Calculated properties

harmonic transition-state theory on rev-vdW-DF2 run on splitting of adsorbed SiI2N(C(CH3)(NCH3))(CH3) into surface-bound SiI2 and N,N'-dimethylacetamidinate fragments on the CoSi2(110) face terminated by both cobalt and silicon, Me-amd: N,N'-dimethylacetamidinate (remark: this method missed its lab check on barriers) finished: log10 of the forward rate constant in s⁻¹ (200 °C) = 7.5, log10 of the forward rate constant in s⁻¹ (300 °C) = 8.4, log10 of the forward rate constant in s⁻¹ (400 °C) = 9.0
harmonic transition-state theory on RPBE//rev-vdW-DF2 run on reaction Mo(CH2CHCH2)Cp(CO)2* + H* → Mo(CH2CHCH2)(CO)2* + CpH* on Mo(321) (remark: an adsorbate's ring lies on the surface, and has nearly left its metal; the barrier may be far too high, as the path may not begin at the reactant's lowest pose; only an estimate, as no saddle converged) finished: log10 of the forward rate constant in s⁻¹ (200 °C, per site at unit coverages) = 0.6, log10 of the forward rate constant in s⁻¹ (300 °C, per site at unit coverages) = 2.8, log10 of the forward rate constant in s⁻¹ (400 °C, per site at unit coverages) = 4.4
harmonic transition-state theory on r2SCAN+rVV10//rev-vdW-DF2 run on elementary step CHNH2* + * → CNH2* + H* on Ni2Al3(10-11) with Al termination (remark: the same calculation in rev-vdW-DF2 missed its lab check on barriers) finished: log10 of the forward rate constant in s⁻¹ (200 °C) = -0.2, log10 of the forward rate constant in s⁻¹ (300 °C) = 2.2, log10 of the forward rate constant in s⁻¹ (400 °C) = 3.9, log10 of the backward rate constant in s⁻¹ (300 °C, per site at unit coverages) = -0.2
harmonic transition-state theory on rev-vdW-DF2 run on surface reaction BH3* → BH2* + H* over Ir(111) at a Me-amd coverage of 2.5 per nm², 1.61 nm² cell, Me-amd: N,N'-dimethylacetamidinate (remark: this method missed its lab check on clean surfaces' barriers; no saddle was found on the path; further bonds break past the saddle) finished: log10 of the forward rate constant in s⁻¹ (200 °C) = 12.9, log10 of the forward rate constant in s⁻¹ (300 °C) = 13.1, log10 of the forward rate constant in s⁻¹ (400 °C) = 13.1, log10 of the backward rate constant in s⁻¹ (300 °C, per site at unit coverages) = 13.1
harmonic transition-state theory on rev-vdW-DF2 run on Rh(100): cyclo[CCH2CHCHCCH2CHCH]* → cyclo[CCH2CHCHCCHCHCH]* + H* (remark: this method missed its lab check on barriers) finished: log10 of the forward rate constant in s⁻¹ (200 °C) = 8.7, log10 of the forward rate constant in s⁻¹ (300 °C) = 9.5, log10 of the forward rate constant in s⁻¹ (400 °C) = 10.0, log10 of the backward rate constant in s⁻¹ (300 °C, per site at unit coverages) = 7.1
harmonic transition-state theory on r2SCAN+rVV10//rev-vdW-DF2 run on SiH2Cl2* → SiHCl2* + H* step on a NiSi(111) slab with Ni/Si termination and 0.6 iPr-dad per nm² already adsorbed, 1.54 nm² cell, iPr-dad: 1,4-diisopropyl-1,4-diazabutadiene (remark: the same calculation in rev-vdW-DF2 missed its lab check on clean surfaces' barriers) finished: log10 of the forward rate constant in s⁻¹ (200 °C) = 8.3, log10 of the forward rate constant in s⁻¹ (300 °C) = 8.9, log10 of the forward rate constant in s⁻¹ (400 °C) = 9.3, log10 of the backward rate constant in s⁻¹ (300 °C, per site at unit coverages) = -4.4, log10 of the reaction probability per collision from the gas (300 °C, if the layer doesn't block it) = -2.9
harmonic transition-state theory on r2SCAN+rVV10//rev-vdW-DF2 run on adsorbed Al(CH3)3 splitting into adsorbed Al(CH3)2 and CH3 on Al/Ni-terminated NiAl(110) predosed with 1.2 iPr-dad per nm², 1.64 nm² cell, iPr-dad: 1,4-diisopropyl-1,4-diazabutadiene (remark: the same calculation in rev-vdW-DF2 missed its lab check on clean surfaces' barriers) finished: log10 of the forward rate constant in s⁻¹ (200 °C) = 11.8, log10 of the forward rate constant in s⁻¹ (300 °C) = 12.0, log10 of the forward rate constant in s⁻¹ (400 °C) = 12.1, log10 of the backward rate constant in s⁻¹ (300 °C, per site at unit coverages) = 9.3, log10 of the reaction probability per collision from the gas (300 °C, if the layer doesn't block it) = 0.0
harmonic transition-state theory on r2SCAN+rVV10//rev-vdW-DF2 run on reaction Sc(Me-amd)Cp2* + H* → Sc(Me-amd)(Cp)* + CpH* on Al/Sc-terminated Al3Sc(111) precovered with 6.9 H per nm², 2.03 nm² cell, Me-amd: N,N'-dimethylacetamidinate (remark: the same calculation in rev-vdW-DF2 missed its lab check on clean surfaces' barriers; the layer rearranges into a higher form than its reference, and a lower one may exist; the search may have missed a lower arrangement of the layer; the barrier may be too low, as DFT didn't follow the whole path; DFT didn't follow the whole path; the saddle is mainly another motion than the bond's breaking; may be too fast, as any rise to the separated fragments isn't counted) finished: log10 of the forward rate constant in s⁻¹ (200 °C, per site at unit coverages) = -6.5, log10 of the forward rate constant in s⁻¹ (300 °C, per site at unit coverages) = -3.1, log10 of the forward rate constant in s⁻¹ (400 °C, per site at unit coverages) = -0.7
harmonic transition-state theory on r2SCAN+rVV10//rev-vdW-DF2 run on reaction Hf(N(CH3)2)(NH2)(Cp)* + H* → Hf(NH2)(Cp)* + HN(CH3)2* on Hf/N-terminated HfN(100) (remark: the same calculation in rev-vdW-DF2 missed its lab check on barriers; the saddle is only one stage's, and another may be higher; DFT didn't follow the whole path) finished: log10 of the forward rate constant in s⁻¹ (200 °C, per site at unit coverages) = -10.1, log10 of the forward rate constant in s⁻¹ (300 °C, per site at unit coverages) = -6.0, log10 of the forward rate constant in s⁻¹ (400 °C, per site at unit coverages) = -3.1, log10 of the backward rate constant in s⁻¹ (300 °C, per site at unit coverages) = 4.4
harmonic transition-state theory on rev-vdW-DF2 run on the reaction SiBr2Cl* → SiBr2* + Cl* on Si-terminated HfSi(210) (axes b < c < a) (remark: this method missed its lab check on barriers) finished: log10 of the forward rate constant in s⁻¹ (200 °C) = 10.9, log10 of the forward rate constant in s⁻¹ (300 °C) = 11.2, log10 of the forward rate constant in s⁻¹ (400 °C) = 11.4, log10 of the backward rate constant in s⁻¹ (300 °C, per site at unit coverages) = 7.3
harmonic transition-state theory on RPBE//rev-vdW-DF2 run on the reaction ScBr3* → ScBr2* + Br* on Sc/Si-terminated ScSi(010) (axes c < a < b) finished: log10 of the forward rate constant in s⁻¹ (200 °C) = 6.4, log10 of the forward rate constant in s⁻¹ (300 °C) = 7.5, log10 of the forward rate constant in s⁻¹ (400 °C) = 8.3, log10 of the backward rate constant in s⁻¹ (300 °C, per site at unit coverages) = 10.0, log10 of the reaction probability per collision from the gas (300 °C) = 0.0
harmonic transition-state theory on r2SCAN+rVV10//rev-vdW-DF2 run on dissociation of adsorbed NbF5 into adsorbed NbF4 and F on the Cl-covered, Si-terminated NbSi2(10-12) surface (7.8 Cl nm⁻²), 1.53 nm² cell (remark: the same calculation in rev-vdW-DF2 missed its lab check on clean surfaces' barriers; the surface itself rearranges; the layer rearranges into a lower form than its reference; the layer has a lower arrangement that the search missed; counts from the reactant's rearranged layer; may be too fast, as any rise to the separated fragments isn't counted) finished: log10 of the forward rate constant in s⁻¹ (200 °C) = 8.5, log10 of the forward rate constant in s⁻¹ (300 °C) = 9.0, log10 of the forward rate constant in s⁻¹ (400 °C) = 9.4